DFT results

Q: What does hybrid DFT (HSE06) give for Ti4WPd3 intermetallic (space group P4/mmm)?
A: The density of states within about 0.2 eV of the Fermi level is 0.755 states/eV per atom.

Q: What does DFT (PBEsol) give for YNi4Sn (space group Cmmm)?
A: The density of states within about 0.2 eV of the Fermi level is 0.769 states/eV per atom, the shear modulus (Hill average) is 68.29 GPa, the Young's modulus (Hill average) is 178.0 GPa, the Poisson's ratio (Hill average) is 0.303, the longitudinal speed of sound in a polycrystal is 5.400 km/s and the transverse speed of sound in a polycrystal is 2.869 km/s.

Task: estimate the hybrid DFT (HSE06) result for NbAuIn2 intermetallic (space group P4/mmm).
Answer: density of states within about 0.2 eV of the Fermi level 0.213 states/eV per atom, mean Fermi velocity 7.307 10⁵ m/s, shear modulus (Hill average) 56.59 GPa, Young's modulus (Hill average) 148.0 GPa, elastic constant C11 197.7 GPa and elastic constant C12 96.18 GPa

Q: What does HSE12s give for LaCuP (lanthanum copper phosphide) (space group I4_1md)?
A: The density of states within about 0.2 eV of the Fermi level is 0.574 states/eV per atom.

Task: estimate the DFT (LDA) result for RhSn2 intermetallic (space group Fm-3m) (same cell size and shape as PtSn2).
Answer: density of states within about 0.2 eV of the Fermi level 0.448 states/eV per atom and mean Fermi velocity 7.620 10⁵ m/s

Q: What does TPSS give for Ta4Si2CN (space group P-3m1)?
A: The density of states within about 0.2 eV of the Fermi level is 0.368 states/eV per atom.

Task: estimate the rVV10+SOC result for HfVS2Te2 (space group P-3m1) (same cell size and shape as HfSnS2Te2).
Answer: density of states within about 0.2 eV of the Fermi level 0.808 states/eV per atom, largest spin moment on one atom 1.539 μB and largest orbital moment on one atom, in size 0.031 μB

Task: estimate the DFT (LDA) result for TaRhP (tantalum rhodium phosphide) (space group P-62m).
Answer: density of states within about 0.2 eV of the Fermi level 0.535 states/eV per atom

Task: estimate the HISS result for CrB-type ZrSi ((010)-plane biaxial strain: +3%, cell clamped out of plane).
Answer: density of states within about 0.2 eV of the Fermi level 0.235 states/eV per atom, energy relative to the unstrained cell 36.21 meV/atom and mean in-plane stress, positive in tension 10.33 GPa

Task: estimate the v2-sregTM result for SrCaAuAl intermetallic (space group Amm2).
Answer: density of states within about 0.2 eV of the Fermi level 0.848 states/eV per atom and mean Fermi velocity 4.150 10⁵ m/s

Task: estimate the AM05 result for Hf2Al intermetallic (space group P6_3/mmc) (same cell size and shape as Nb2Al).
Answer: density of states within about 0.2 eV of the Fermi level 0.784 states/eV per atom

Task: estimate the DFT (PBEsol) result for Ba2Ta2Se2OF2 (space group I4/mmm) (same cell size and shape as Ba2V2Se2OF2) (remark: doubtful: it relaxed to a cell whose proportions differ from the given one's by over 8%).
Answer: density of states within about 0.2 eV of the Fermi level 0.440 states/eV per atom

Q: What does DFT (LDA) give for YCu3Al2 intermetallic (space group Cmmm)?
A: The density of states within about 0.2 eV of the Fermi level is 0.391 states/eV per atom.

Q: What does optPBE-vdW give for Pt2InGa (space group P4/mmm)?
A: The density of states within about 0.2 eV of the Fermi level is 0.400 states/eV per atom.

Q: What does hybrid DFT (HSE06) give for HfCoZn intermetallic (space group Cmcm)?
A: The density of states within about 0.2 eV of the Fermi level is 0.355 states/eV per atom, the shear modulus (Hill average) is 76.52 GPa, the Young's modulus (Hill average) is 197.2 GPa, the Poisson's ratio (Hill average) is 0.289, the longitudinal speed of sound in a polycrystal is 4.793 km/s and the transverse speed of sound in a polycrystal is 2.612 km/s.

Task: estimate the WC result for BaAlIn3 intermetallic (space group I4mm) (same cell size and shape as BaMgIn3).
Answer: density of states within about 0.2 eV of the Fermi level 0.342 states/eV per atom

Q: What does DFT (r2SCAN) give for SrZn2MgGa intermetallic (space group I4mm)?
A: The density of states within about 0.2 eV of the Fermi level is 0.443 states/eV per atom, the Drude plasma energy (mean over directions) is 5.430 eV, the Drude plasma energy (in the basal plane) is 5.383 eV, the Drude plasma energy (along c) is 5.524 eV, the resistivity times mean free path, ρλ (mean over directions) is 13.23 10⁻¹⁶ Ω m² and the resistivity times mean free path, ρλ (in the basal plane) is 12.83 10⁻¹⁶ Ω m².

Q: What does DFT (LDA) give for Hf3ZrCN3 (space group Pm-3m) (-0.8% biaxial strain parallel to (110))?
A: The density of states within about 0.2 eV of the Fermi level is 0.272 states/eV per atom.

Task: estimate the DFT (LDA) result for In3BPSb3 (space group R3m).
Answer: density of states within about 0.2 eV of the Fermi level 0.103 states/eV per atom

Q: What does DFT (PBEsol) give for SrAu4ZnIn intermetallic (space group I-4m2)?
A: The density of states within about 0.2 eV of the Fermi level is 0.374 states/eV per atom.

Task: estimate the hybrid DFT (HSE06) result for SrLaRu2Sn2 intermetallic (space group P4mm).
Answer: density of states within about 0.2 eV of the Fermi level 0.596 states/eV per atom

Q: What does DFT (r2SCAN) give for SiNbC2 (space group I41/amd)?
A: The density of states within about 0.2 eV of the Fermi level is 0.385 states/eV per atom.

Q: What does DFT (r2SCAN) give for BAl2PAs2 (space group Immm)?
A: The density of states within about 0.2 eV of the Fermi level is 0.356 states/eV per atom.

Task: estimate the DFT (r2SCAN) result for LaPt3 intermetallic (space group Pm-3m) (same cell size and shape as LaSn3).
Answer: density of states within about 0.2 eV of the Fermi level 0.757 states/eV per atom, Drude plasma energy (mean over directions) 3.884 eV and resistivity times mean free path, ρλ (mean over directions) 21.38 10⁻¹⁶ Ω m²

Q: What does WC+SOC give for VRu intermetallic (space group P4/mmm)?
A: The density of states within about 0.2 eV of the Fermi level is 1.645 states/eV per atom and the mean Fermi velocity is 2.951 10⁵ m/s.

Task: estimate the PBEsol+SOC result for LaRu2Zn3 intermetallic (space group P6/mmm).
Answer: density of states within about 0.2 eV of the Fermi level 0.792 states/eV per atom

Task: estimate the DFT (LDA) result for Ti2Pb intermetallic (space group P6_3/mmc) (remark: doubtful: the average over energy may be far from the value at the Fermi level itself, and can even change the other way).
Answer: density of states within about 0.2 eV of the Fermi level 0.771 states/eV per atom

Task: estimate the hybrid DFT (HSE06) result for MgScPt (space group Cmcm) (-3% biaxial strain in the (001) plane).
Answer: density of states within about 0.2 eV of the Fermi level 0.480 states/eV per atom, energy relative to the unstrained cell 19.79 meV/atom and mean in-plane stress, positive in tension -6.013 GPa

Q: What does hybrid DFT (HSE06) give for TaMo5 intermetallic (space group Cmmm) (+1% biaxial strain parallel to (001))?
A: The density of states within about 0.2 eV of the Fermi level is 0.406 states/eV per atom, the energy relative to the unstrained cell is 4.111 meV/atom and the mean in-plane stress, positive in tension is 4.322 GPa.

Q: What does optB88-vdW give for Zr2Ti3Ir (space group R-3m)?
A: The density of states within about 0.2 eV of the Fermi level is 1.149 states/eV per atom.

Task: estimate the r2SCAN+rVV10 result for Y2Pt3AuAl2 intermetallic (space group P3m1).
Answer: density of states within about 0.2 eV of the Fermi level 0.513 states/eV per atom

Q: What does DFT (r2SCAN) give for PdSb2 (space group Pnnm) (+2.4% uniaxial strain along [010], other dimensions held)?
A: The density of states within about 0.2 eV of the Fermi level is 0.382 states/eV per atom, the energy relative to the unstrained cell is 7.434 meV/atom and the uniaxial stress, positive in tension is 3.983 GPa.